At the r²SCAN+rVV10 level, AbC AcB-stacked antiparallel bilayer ZrSe₂ (sites lettered from the bottom, anions in capitals, in an applied vertical field D/ε0, positive upward, atoms held fixed, steps are vacuum above minus below, without the applied field's own drop) (remark: not checked against measurements) shows an electrostatic potential step at -2 V/nm of -2002.3 mV, an electrostatic potential step at -1 V/nm of -968.9 mV, an electrostatic potential step at -0.4 V/nm of -349.1 mV, an electrostatic potential step at 0 V/nm of 64.2 mV, an electrostatic potential step at 0.4 V/nm of 477.7 mV and an electrostatic potential step at 1 V/nm of 1097.8 mV.